Simulation summary

Zn2SnSiP4 (I-4), (102) surface by r²SCAN → surface energy per unit area 0.92 J m⁻²
Ba2 Bi2 F1 In1(110) slab (P2_12_12_1) by r2SCAN+rVV10 → surface energy per unit area 0.61 J m⁻²
Pt4 W1(301) slab (I4/m) by r²SCAN → surface energy per unit area 2.25 J m⁻²
CsCa2NH2 (P-3m1), (0001) surface by r2SCAN+rVV10 (remark: may be polar) → surface energy per unit area 1.21 J m⁻²